Computed values

## SnAgTb (No. 186)
r2SCAN meta-GGA results
G: 46 GPa
Young modulus: 116 GPa

## ordered AgTe0.5S0.5 (No. 36)
r2SCAN+rVV10 results
G: 9 GPa
Young modulus: 25 GPa

## InRhSc2 (No. 225)
r2SCAN meta-GGA results
G: 31 GPa
Young modulus: 85 GPa

## Mo5W4 (No. 139)
r2SCAN meta-GGA results
G: 143 GPa
Young modulus: 368 GPa

## BaCoTeO6 (P312)
r2SCAN+U results
G: 46 GPa
Young modulus: 120 GPa

## Cu3BaGe2 (No. 191)
r2SCAN meta-GGA results
G: 27 GPa
Young modulus: 73 GPa

## Dy2V2O7 (Fd-3m)
r2SCAN meta-GGA results
G: 97 GPa
Young modulus: 254 GPa

## Ta4Sr3O12 (No. 229)
r2SCAN meta-GGA results
G: 109 GPa
Young modulus: 274 GPa